First-principles data

BiOCl on Mo0.25W0.75S2
functional: r2SCAN+rVV10
binding energy between the layers: 14.1 meV/Å²
vdW gap width: 3.32 angstrom
interlayer dipole step: -0.0622 eV